Computed values

r2SCAN gives Ru₅Ti₃ in Im-3m (lattice fixed to that of Ti₃Fe₅) a net spin moment of 0.18 Bohr magnetons per atom.